GeHf in I41/amd, No. 141, (001) surface plane by r2SCAN => γ_surf 1.09 J m-2
InGaN2 in Pna21, (100) surface by r2SCAN => γ_surf 1.59 J m-2
BaMn3O14P4 in P21/c, No. 14, (10-1) surface plane by r2SCAN+U => γ_surf 0.78 J m-2
LuCoScSbI2 in R3m, (0001) surface, no spin by r2SCAN+rVV10 => γ_surf 0.12 J m-2